| Compound | Space group | System | Method | Remark | Result |
|---|---|---|---|---|---|
| SiGe (F-43m) with Bi replacing 0.926% of the Si atoms (2.2×10²⁰ cm⁻³) | - | atomically ordered alloy, neutral dopants on a regular lattice, r2SCAN cell of the dopant-free crystal, SOC off | DFT (r2SCAN) | not checked against measurements; the Fermi level is uncertain | EF − E_CBM 0.111 eV |
| a-In–Ga–Zn–O with cation ratio In:Ga:Zn = 2:2:1 | - | O atom (bonded to 2 In and 1 Ga at 1.80 to 2.12 Å) (the higher in coupling of 2 such), defect-free, melt-quenched sample 2 | LAK on r²SCAN geometries | such values missed their lab check; a learned potential made the glass | C_Q(¹⁷O) 4.00 MHz |
| anatase TiO2 | - | Ru replacing Ti | DFT (r2SCAN) | the spin is unsure | unpaired-spin count for q = -2 0.0; Ru site-projected magnetic moment inside the PAW augmentation sphere, defect charge +3 0.67 μ_B; Ru site-projected magnetic moment inside the PAW augmentation sphere, defect charge +2 1.37 μ_B; Ru site-projected magnetic moment inside the PAW augmentation sphere, defect charge +1 2.04 μ_B; Ru site-projected magnetic moment inside the PAW augmentation sphere, defect charge 0 1.54 μ_B; Ru site-projected magnetic moment inside the PAW augmentation sphere, defect charge -1 0.86 μ_B |
| Ga2O3 in the amorphous phase | - | Ga atom (bonded to 4 O; 3.82 Å from the defect) at an O vacancy holding one H (charge +1; as H on metal; the missing O was bonded to 4 Ga; nearest metals Ga at 1.8 Å, Ga at 2.1 Å, Ga at 2.2 Å, Ga at 2.3 Å and Ga at 3.4 Å) | DFT (r2SCAN) | not checked against measurements; a learned potential made the glass; without the cell's charged background, about 0.2 eV higher per unit of positive charge; with the core hole its sign may differ | initial-state gallium 1s core-electron binding energy minus its mean value in the film without defects 0.23 eV; Ga 1s binding energy shift in the initial-state approximation, relative to the same atom without the defect 0.03 eV |
| polycrystalline CsCl-type RhAl interconnect line with no liner | - | depth-to-width ratio 2, at 295 K, specularity p = 0, grain length equal to conductor width | r²SCAN + a Boltzmann-Landauer line model | not checked against measurements; some of the line model's inputs missed their lab checks; the grain boundaries' resistance may not be converged | R/L (w_trench = 8 nm) 5720 Ω/μm; R/L (w_trench = 10 nm) 2980 Ω/μm; R/L (w_trench = 15 nm) 921 Ω/μm; R/L (w_trench = 20 nm) 403 Ω/μm; R/L (w_trench = 50 nm) 31.0 Ω/μm |
| TaSi2 | P6222 | Ni migration by the vacancy mechanism, on Si's site, paired with a vacancy of Si | optB86b-vdW on r²SCAN geometries | the same calculation in r2SCAN missed its lab check | activation energy of diffusion at a fixed vacancy concentration 1.18 eV |
| AlSb | F-43m | antiphase boundary on (110), after sliding sideways from the ideal structure, under 3% tensile strain along the plane's normal, counting the work against that constant stress, repeated every 32 Å | HSE06 on r²SCAN geometries | not checked against measurements | theoretical band-gap shrinkage 0.299 eV; valence-band offset relative to the perfect crystal (positive when the edge is higher) 0.129 eV; E_CBM − E_CBM(perfect crystal) -0.170 eV; theoretical bandgap of the fault-free crystal 1.587 eV |
| boron–selenium neutral-atom pair in isolation | - | lowest potential curve found, separated-atom asymptote set to zero | scalar-relativistic ωB97M-V | not checked against measurements | V(r = 1.4 Å) -1.301 eV; V(r = 1.5 Å) -3.338 eV |
| anatase TiO2 with 4 Sc for Ti and 4 Ta for Ti in 8 formula units | - | lowest arrangement found, stress-free, space group P2/c, the ideal anatase cell's axes a ≤ b | DFT (PBEsol) | the same calculation in r2SCAN+rVV10 missed its lab check | soft-mode frequency along the a axis 272 cm⁻¹; frequency of the b-polarised soft phonon 272 cm⁻¹; soft-mode frequency (E ∥ c) 343 cm⁻¹; proportion of the ionic dielectric response along a arising from the soft phonon 0.20; proportion of the ionic dielectric response along b arising from the soft phonon 0.20; c-axis soft-mode contribution normalized to the c-axis ionic dielectric constant 0.12 |
| freestanding HfO2 membrane with (-111) faces and 6 cation layers, derived from the monoclinic P21/c polymorph | - | bare, doped with 2 N for O and 1 O vacancy per 44 Å² cell, dopants in the outermost cation layer | r²SCAN on r²SCAN+rVV10 geometries | the same calculation in r2SCAN+rVV10 missed its lab check | segregation energy (mid-slab reference, negative values favourable) -0.551 eV per N |
| amorphous In-Zn oxide (In:Zn = 1:3) | - | Zn atom (neighbours O at 1.89, 1.99, 2.00 and 2.02 Å; nearest metal Zn at 2.61 Å; 3.93 Å from the defect) at interstitial H (charge +1; as a hydroxyl; nearest metals Zn at 2.5 Å, In at 2.6 Å, Zn at 2.6 Å, Zn at 2.6 Å and Zn at 2.6 Å) | DFT (r2SCAN) | not checked against measurements; a learned potential made the glass; without the cell's charged background, about 0.2 eV higher per unit of positive charge; with the core hole its sign may differ | initial-state zinc 1s core-electron binding energy minus its mean value in the film without defects 0.16 eV; Zn 1s binding energy shift in the initial-state approximation, relative to the same atom without the defect 0.24 eV |
| Si on Ru's site in a stack of amorphous HfO2 between Ru(0001) electrodes | - | at interface 1 in the electrode's terminating plane, bound to 1 Hf + 9 Ru, defect density 10.5×10¹³ per cm² | DFT (r2SCAN) | one site in one model; not checked against measurements | defect formation energy at the electrode's Fermi energy, with chemical potentials taken from Si and hcp Ru -1.43 eV |
| Si0.5Ge0.5(100)-(2×1):H with one H per dimer atom | - | surface Si atom (bonded to 2 Si and Ge, and to O of the adsorbate; 1.3 Å below the adsorbate-free surface's top heavy atom) beside adsorbed atomic O, adsorbed at a surface density of 0.82 × 10¹⁴ per cm² | r²SCAN ΔSCF on r²SCAN+rVV10 geometries | one random arrangement of the alloy; a bond of the surface opens | Si 2p3/2 BE (vs. E_vac of the adsorbate-free surface, one-point calibration to experiment) 104.79 eV; Si 2p3/2 binding energy shift relative to the substrate peak 0.84 eV; Si 2p3/2 XPS shift due to initial-state effects, measured from the substrate's own peak 0.46 eV; final-state component of the Si 2p3/2 CLS (referenced to the substrate line) 0.38 eV |
| CCCC* → CCC* + C* on Al/Ir-terminated IrAl(110) | - | - | RPBE//rev-vdW-DF2 | not checked against measurements | ΔE_rxn (species adsorbed separately) 0.88 eV |
| (301)[010] symmetric tilt grain boundary in C11b WSi2 | - | - | DFT (r2SCAN) | - | shortest Si-Si contact 2.22 Å; minimum Si-W distance 2.40 Å; shortest W-W contact 3.01 Å |
| gas-phase dissociative ionization e⁻ + InH2(tBu) → InH(tBu)⁺ + H + 2 e⁻ | - | - | r²SCAN-D4//ωB97X-D3(BJ) | not checked against measurements | thermochemical threshold at 0 K 8.88 eV |
| β-Si3N4 | - | Ag replacing Si, in the q = -3 charge state | DFT (r2SCAN) | such values missed their lab check; the frozen core may make Si's shifts 10 to 20% too large | initial-state ΔEB(Si 2p), defective minus perfect crystal, for a single atom 2.9 Å from the defect centre (lower signed value of 2 site types there) -2.09 eV; initial-state ΔEB(Si 2p) w.r.t. perfect crystal (one atom at r = 2.9 Å from defect center, higher-valued of 2 site types at this r) -2.00 eV; initial-state ΔEB(Si 2p), defective minus perfect crystal, for a single atom 3.0 Å from the defect centre (lower signed value of 2 site types there) -2.10 eV; initial-state ΔEB(Si 2p) w.r.t. perfect crystal (one atom at r = 3.0 Å from defect center, higher-valued of 2 site types at this r) -2.01 eV; initial-state contribution to the Si 2p XPS binding-energy shift from the pristine crystal, averaged over 2 atoms 3.1 Å from the defect centre -2.04 eV; initial-state shift in Si 2p core-electron binding energy (ΔCEBE) from its perfect-crystal value, for a single atom 3.2 Å from the defect center -2.06 eV |
| MgZn2-type ScRu2 | - | geometry optimized at the r²SCAN level | DFT (PBEsol) | - | ρ₀λ product along a (constant mean free path approximation) 13.4 ×10⁻¹⁶ Ω m²; ρ₀λ product along c (constant mean free path approximation) 6.56 ×10⁻¹⁶ Ω m²; resistivity-mean free path product ρλ in the constant-λ approximation (from the orientationally averaged conductivity) 9.93 ×10⁻¹⁶ Ω m² |
| aqueous [Fe(C3H2O4)2(H2O)2]⁻ | - | octahedral, sextet, ligand bound by 4 carboxyl O; ligand, in any protonation state: malonate | B3LYP-D4/C-PCM with no outer waters | - | highest harmonic frequency 3816 cm⁻¹ |
| GaN constrained to the flat-layered hexagonal structure with Sc (33.3% of total cations) segregated to every second cation layer along [0001] | - | Ga32Sc16N48 periodic cell, no epitaxial constraint, relaxed lattice | r²SCAN+rVV10 | - | unit-cell parameter a 3.465 Å; c 4.506 Å |
| Σ83 (119)[1-10] symmetric tilt grain boundary in diamond-cubic Si | - | - | DFT (r2SCAN) | not checked against measurements; a lower structure may exist; may depend on the cell's size | work of separation from the relaxed surface energies of the pristine crystal 3.34 J/m2 |
| a-In–Ga–Zn–O with cation ratio In:Ga:Zn = 2:1:1 | - | O atom (bonded to 2 In and 1 Ga at 1.85 to 2.26 Å), defect-free, melt-quenched sample 4 | LAK on r²SCAN geometries | such values missed their lab check; a learned potential made the glass | C_Q(¹⁷O) 4.92 MHz |
| the reaction Ru(C6H6)(chd)* → Ru(cyclo[CH2CHCHCHCHCH])(C6H6)* + H* on Ru(0001) precovered with 10.1 H per nm² | - | 1.59 nm² cell, chd: 1,3-cyclohexadiene | harmonic transition-state theory on r²SCAN+rVV10//rev-vdW-DF2 | the same calculation in rev-vdW-DF2 missed its lab check on clean surfaces' barriers; the search may have missed a lower arrangement of the layer; may be too fast, as any rise to the separated fragments isn't counted | log₁₀ of the forward rate constant kf (s⁻¹) at 200 °C 0.2; log₁₀ of the forward rate constant kf (s⁻¹) at 300 °C 2.4; log₁₀ of the forward rate constant kf (s⁻¹) at 400 °C 3.9 |
| an isolated pair of neutral S and Zr atoms | - | lowest electronic state found, spin-unrestricted | scalar-relativistic ωB97M-V | unlike r2SCAN's | net number of unpaired electrons at 1.1 Å 2; net number of unpaired electrons at 1.2 Å 2; net number of unpaired electrons at 1.3 Å 2; net number of unpaired electrons at 1.4 Å 0.00; net number of unpaired electrons at 1.5 Å 0.00; net number of unpaired electrons at 1.6 Å 0.00 |
| first transition state in the aqueous oxidation of the Si-Ge bond of SiH2(GeH3)-GeH3 (a cluster model of SiGe) by ClO⁻ | - | 3 further explicit waters, etchant at 1 mol/L, multistep oxidation; at this point: Si-O forms | B3LYP-D4/C-PCM | - | r(Si–Ge_leaving) 2.397 Å; magnitude of the imaginary wavenumber 82 cm⁻¹; length of the forming Si–O bond 2.309 Å; ∠(incoming group···central atom–leaving group) 80 deg |
| freestanding ZrO2 membrane with (110) faces and 8 cation layers, derived from the polar oIII polymorph (Pca2_1) | - | polar axis [001], Cl-substituted surfaces, 1 O per 37 Å² on each face exchanged for 2 Cl apiece | r²SCAN+rVV10 | not checked against measurements | E_surf (mean of both faces, relative to the crystal and free HCl and H2O at 0 K) 0.67 J/m2; relative energy (references: monoclinic P21/c bulk, free HCl and free H2O, 0 K) 229.8 meV per cation; E(parent bulk) − E(monoclinic P21/c bulk) 34.8 meV per cation; ΔE per O → 2 Cl exchange vs. the bare slab (HCl in, H2O out, negative if favorable) -2.813 eV; absolute vacuum-level difference between the two surfaces 0.00 eV; change in ionization potential relative to the bare film (from the bulk VBM, averaged over both surfaces) 2.67 eV |
| HfZrO4 | Pc, #7 | Cu replacing Hf, polar orthorhombic phase, Hf and Zr in alternate (001) planes, charge +2, spin 3/2, about C1 symmetry, nucleus: O with 2 Zr at 2.09 Å, 1 O at 2.19 Å and 1 Hf at 2.65 Å, 3.56 Å from the atom with the most spin | hybrid DFT (HSE06) | a lower, rearranged state exists | p contribution to the site's PAW-sphere spin magnetisation 0.528 electrons |
| dissociative electron ionisation of an isolated ZrCl2Br molecule into ZrCl2⁺, atomic bromine and 2 outgoing electrons | - | - | B2GP-PLYP-D3(BJ)//ωB97X-D3(BJ) | not checked against measurements | thermochemical threshold at 0 K 11.89 eV |
| wurtzite ZnO | P63mc, #186 | N replacing O, charge state -1, free-carrier scattering neglected, defect concentration 1 × 10²⁰ cm⁻³ | PBEsol (partly with r²SCAN force constants) + T-matrix and Boltzmann transport | the same calculation in r2SCAN missed its lab check on dopants that give free carriers; the defect's scattering is probably a little low; the longest shear waves are probably too slow | mean defect-induced phonon scattering rate at 0.5 THz 0.0039 ns⁻¹; mean defect-induced phonon scattering rate at 1 THz 0.063 ns⁻¹ |
| helium–oxygen neutral-atom pair in isolation | - | energetically most favorable electronic state identified | scalar-relativistic r²SCAN | - | HOMO level at 2 Å separation -7.84 eV; HOMO level at 2.2 Å separation -7.86 eV; HOMO level at 2.4 Å separation -7.88 eV |
| methylated amorphous SiO2 with 2.8 Si-CH3/nm² and 1.4 OH/nm² (model of SiOCH) | - | inhibitor layer of methanesulfonic acid (bound by MeSO3H + OH* → CH3SO3* + H2O), A = 1.45 nm² per cell | HSE06-D3(BJ)//r²SCAN+rVV10 | r2SCAN+rVV10 missed its lab check on layers' densities and losses; another form might fill its gaps; one patch of a glass that a learned potential made; the slab may have a lower form | coverage-dependent reaction energy per added molecule (0 to 0.7 molecules per nm²) -0.31 eV; coverage-dependent reaction energy per added molecule (0.7 to 1.4 molecules per nm²) 0.85 eV |
| cyclo-C(CCH)CHCHCHCH/CoAl(110) (Al/Co termination) | - | - | RPBE//rev-vdW-DF2 | the same calculation in rev-vdW-DF2 missed its lab check | formation energy relative to CH4(g) and H2(g) 9.38 eV |